[DFT-HSE06] CsNpTe2Cl in P2_1/m, #11: theoretical min. direct gap = 1.47 eV
[DFT-r2SCAN] La2YScP4 in P2/m, #10: bulk modulus B_0 = 84 GPa
[r²SCAN+rVV10] Y7RhBr12 in R-3: nearest-neighbour Y–Rh distance = 2.65 Å, nearest-neighbour Y–Br distance = 2.82 Å
[DFT-r2SCAN] Cr4GaC2As in P-6m2, #187: nearest-neighbour Cr–C distance = 2.02 Å, nearest-neighbour Cr–As distance = 2.54 Å, nearest-neighbour Cr–Ga distance = 2.71 Å
[DFT-r2SCAN] Sr3Pd2Pt2Ga4 in P-3m1, #164: nearest-neighbour Pd–Ga distance = 2.49 Å, nearest-neighbour Pt–Ga distance = 2.49 Å, nearest-neighbour Sr–Pd distance = 3.28 Å, nearest-neighbour Sr–Pt distance = 3.34 Å
[r²SCAN+rVV10] InGe6Te8 in R-3, #148: In 5s projected DOS at the Fermi level (states/eV per In atom) = 0.014, In 5p projected DOS at the Fermi level (states/eV per In atom) = 0.029, Ge 4s projected DOS at the Fermi level (states/eV per Ge atom) = 0.19, Ge 4p projected DOS at the Fermi level (states/eV per Ge atom) = 0.24, Te 5s projected DOS at the Fermi level (states/eV per Te atom) = 0.015, Te 5p projected DOS at the Fermi level (states/eV per Te atom) = 0.57
[DFT-HSE06] Ac3VN5 in I4/mcm: theoretical bandgap E_g for a single spin orientation = 2.42 eV
[r²SCAN+rVV10] Mg2Al2Se4S in P-3m1: inverse volume compressibility = 38.0 GPa